Computed values

Ta2V2C3 (R3m) | PBEsol | V/N: 10.9 A^3/atom
cubic Ba2CdSeO6 (Fm-3m, #225) | GW (G0W0@r2SCAN) | calculated E_gap: 1.60 eV
trigonal GeSi10C (P3m1, #156), +1.5% equibiaxial strain in (11-20) | MACE-MPA-0 (machine-learned potential) | strain energy: 4.337 meV per atom | direction-averaged in-plane stress σ_ip (positive for tension): 2.389 GPa
VMoSi2 (Pmm2) | MGGAC | electronic density of states near the Fermi level (within about 0.2 eV): 0.572 states/eV per atom | Fermi-surface average of v_F: 4.040 10⁵ m/s
cubic Ba4Zr3PbO12 (Im-3m, #229), ε = +1.6% along [111], all other strain components zero | HSE06 | calculated E_gap: 3.78 eV
monoclinic Cs2SrSn2SeS3 (Cm, #8) | r2SCAN | maximum phonon frequency at Γ (simulation cell): 289.4 cm^-1 | formation energy referenced to the C2/m phases of Cs2SrSn2Se4 and Cs2SrSn2S4: 0.643 meV per atom
tetragonal Cu3Sn (I4/mmm, #139) | r2SCAN | formation energy from the elements: 0.07 eV per atom [experiment: Cu3Sn (ε): formation enthalpy = -30 kJ/mol]
tetragonal NaIn3P2S2 (P-4m2, #115) | HSE06 (remark: without LO-TO splitting) | top zone-centre optical mode: 344 cm^-1
tetragonal LaRu2GeSi (I4mm, #107) | PET-OMat-S (machine-learned potential) | V/N: 18.5 A^3/atom
Ir5Tl (Cmmm) | BLYP | V/N: 16.7 A^3/atom
monoclinic Bi2AlGaO6 (Cm, #8) | revPBE0 (remark: doubtful: the cell is unstable against strain in DFT) | bulk modulus B_0: 84 GPa
cubic CuSn2 (Fm-3m, #225), at the lattice parameters of PdSn2 | r2SCAN | polarization-averaged intraband plasma energy: 8.804 eV | ⟨ρλ⟩ (orientational average): 8.477 10⁻¹⁶ Ω m²
hexagonal Pd2AuZn6 (P-62m, #189) | HSEsol+SOC | electronic density of states near the Fermi level (within about 0.2 eV): 0.247 states/eV per atom
tetragonal Sc5Co4Ni (P4/mmm, #123), +0.8% [100] uniaxial strain | HSE06 (remark: doubtful: the cells may be in different spin or electronic states, so their differences needn't come from the stated change) | electronic density of states near the Fermi level (within about 0.2 eV): 0.350 states/eV per atom | spin polarization around the Fermi energy: 8.12 % | maximum local spin moment: 1.498 Bohr magnetons | strain energy: 1.675 meV per atom
monoclinic Pb5Se4Te (C2/m, #12) | PBEsol | calculated E_gap: 0.27 eV
trigonal Ta4Ti2C3 (P31m, #157) | HSE06 | formation energy from the elements: -0.77 eV per atom
cubic HfRhPdSn (F-43m, #216) | LDA (remark: without LO-TO splitting) | top zone-centre optical mode: 160 cm^-1
monoclinic Ba2SrIn2O6 (C2/m, #12) | PBEsol | lowest q = 0 optical phonon frequency ν_opt (minus sign if imaginary): -89.74 cm^-1
tetragonal lutetium tantalate (I41/a, #88) | HSE06 | calculated E_gap: 6.04 eV
hexagonal Ti2AgCuAl2 (P-6m2, #187) | PBEsol | bulk modulus B_0: 127 GPa
MoCuAl2 (P4/mmm) | r2SCAN (remark: without LO-TO splitting) | top zone-centre optical mode: 379 cm^-1
tetragonal TiRuCoP2 (I-4m2, #119), at the lattice parameters of ScRuCoP2 | HSE06 | calculated E_gap: 0.00 eV
NbWRuC3 (Amm2) | HISS | V/N: 10.2 A^3/atom
cubic Mn3Al (Fm-3m, #225) | r2SCAN+SOC (remark: not the ground state; doubtful) | electronic density of states near the Fermi level (within about 0.2 eV): 0.855 states/eV per atom | maximum local spin moment: 3.569 Bohr magnetons | maximum on-site orbital magnetic moment (absolute value): 0.006 Bohr magnetons